DFT results

## LiSrPO$_{4}$ (space group P6$_{1}$, #169)
r2SCAN with spin–orbit coupling results
SOC-induced valence-band spin splitting: 0.00 meV
magnitude of the conduction-band spin splitting: 0.00 meV

## TlHg$_{3}$Cl$_{7}$ (space group C2/m, #12)
r2SCAN with spin–orbit coupling results
SOC-induced valence-band spin splitting: 0.00 meV
linear spin-splitting coefficient for holes: 0.00 eV Å
magnitude of the conduction-band spin splitting: 0.00 meV
conduction-band spin-splitting coefficient α: 0.00 eV Å

## RbSn$_{2}$BrCl$_{4}$ (space group I4/mcm, #140)
r2SCAN with spin–orbit coupling results
SOC-induced valence-band spin splitting: 0.00 meV
linear spin-splitting coefficient for holes: 0.00 eV Å
magnitude of the conduction-band spin splitting: 0.00 meV
conduction-band spin-splitting coefficient α: 0.00 eV Å

## C$_{4}$H$_{12}$F$_{6}$N$_{2}$Si (space group C2/c, #15)
r2SCAN with spin–orbit coupling results
SOC-induced valence-band spin splitting: 0.00 meV
linear spin-splitting coefficient for holes: 0.00 eV Å
magnitude of the conduction-band spin splitting: 0.00 meV
conduction-band spin-splitting coefficient α: 0.00 eV Å

## Cs$_{3}$(B$_{12}$H$_{12}$)At (space group R$\bar{3}$m, #166)
r2SCAN with spin–orbit coupling results
SOC-induced valence-band spin splitting: 0.00 meV
linear spin-splitting coefficient for holes: 0.00 eV Å
magnitude of the conduction-band spin splitting: 0.00 meV
conduction-band spin-splitting coefficient α: 0.00 eV Å

## CsTl2Sn2Cl7 (space group Imm2)
r2SCAN with spin–orbit coupling results
SOC-induced valence-band spin splitting: 30 meV
magnitude of the conduction-band spin splitting: 61 meV

## C$_{16}$H$_{12}$CdO$_{5}$ (space group P2/c, #13)
r2SCAN with spin–orbit coupling results
SOC-induced valence-band spin splitting: 0.00 meV
linear spin-splitting coefficient for holes: 0.00 eV Å
magnitude of the conduction-band spin splitting: 0.00 meV
conduction-band spin-splitting coefficient α: 0.00 eV Å

## PbFCl-type CaBrF (space group P4/nmm)
r2SCAN with spin–orbit coupling results
SOC-induced valence-band spin splitting: 0.00 meV
linear spin-splitting coefficient for holes: 0.00 eV Å
magnitude of the conduction-band spin splitting: 0.00 meV
conduction-band spin-splitting coefficient α: 0.00 eV Å

## CuAuS (space group Cmcm, #63)
r2SCAN with spin–orbit coupling results
SOC-induced valence-band spin splitting: 0.00 meV
linear spin-splitting coefficient for holes: 0.00 eV Å
magnitude of the conduction-band spin splitting: 0.00 meV
conduction-band spin-splitting coefficient α: 0.00 eV Å

## KTl$_{2}$YBr$_{6}$ (space group R3, #146)
r2SCAN with spin–orbit coupling results
SOC-induced valence-band spin splitting: 8 meV
linear spin-splitting coefficient for holes: 0.10 eV Å
magnitude of the conduction-band spin splitting: 210 meV
conduction-band spin-splitting coefficient α: 0.86 eV Å

## CaBiVO$_{5}$ (space group Pbca, #61)
r2SCAN with spin–orbit coupling results
SOC-induced valence-band spin splitting: 0.00 meV
linear spin-splitting coefficient for holes: 0.00 eV Å
magnitude of the conduction-band spin splitting: 0.00 meV
conduction-band spin-splitting coefficient α: 0.00 eV Å

## La$_{2}$ScRhO$_{6}$ (space group P2$_{1}$/c, #14)
r2SCAN with spin–orbit coupling results
SOC-induced valence-band spin splitting: 0.00 meV
linear spin-splitting coefficient for holes: 0.00 eV Å
magnitude of the conduction-band spin splitting: 0.00 meV
conduction-band spin-splitting coefficient α: 0.00 eV Å

## ZnBaTe2O7 (space group Ama2)
r2SCAN with spin–orbit coupling results
SOC-induced valence-band spin splitting: 0.00 meV
magnitude of the conduction-band spin splitting: 0.00 meV

## SrSO3 (space group P21/m)
r2SCAN with spin–orbit coupling results
SOC-induced valence-band spin splitting: 0.00 meV
linear spin-splitting coefficient for holes: 0.00 eV Å
magnitude of the conduction-band spin splitting: 0.00 meV
conduction-band spin-splitting coefficient α: 0.00 eV Å

## TiTeSe4 (space group P2/m)
r2SCAN with spin–orbit coupling results
SOC-induced valence-band spin splitting: 0.00 meV
linear spin-splitting coefficient for holes: 0.00 eV Å
magnitude of the conduction-band spin splitting: 0.00 meV
conduction-band spin-splitting coefficient α: 0.00 eV Å

## FrBaTaS$_{4}$ (space group P2$_{1}$/m, #11)
r2SCAN with spin–orbit coupling results
SOC-induced valence-band spin splitting: 0.00 meV
linear spin-splitting coefficient for holes: 0.00 eV Å
magnitude of the conduction-band spin splitting: 0.00 meV
conduction-band spin-splitting coefficient α: 0.00 eV Å